First-principles data

Calculations on gallium monophosphide with PET-OMat-S (machine-learned potential) yield a compression modulus of 75 GPa. Experiment gives GaP (F-43m) a bulk modulus of 89 GPa (cubic).
Calculations on In [Im-3m] with PW91 yield a near-Fermi-level density of states (DOS, window half-width ≈ 0.2 eV) of 0.467 states/eV per atom and a Fermi velocity averaged over the Fermi surface of 15.02 10⁵ m/s.
Calculations on the (110) surface plane of ordered Mg<sub>0.5</sub>Cd<sub>0.5</sub>Te [#122] (film thickness 9.1 Å) with PBE0@PBE yield a calculated E<sub>g</sub> of 3.42 eV.
With SCAN, we obtain for Sc<sub>2</sub>AlInN<sub>4</sub> [#65] a volume per atom of 11.0 Å^3/atom.